Cs2HgF6 (No. 225)
functional: PET-MAD-S 1.6 (machine-learned potential)
aggregate compressional wave velocity VP: 2.400 km/s
shear sound speed (polycrystalline): 1.399 km/s
elastic-constant Debye temperature TD: 167.7 K

ZrNbO4 (No. 47)
functional: DFT-LDA
calculated band-gap energy: 0.00 eV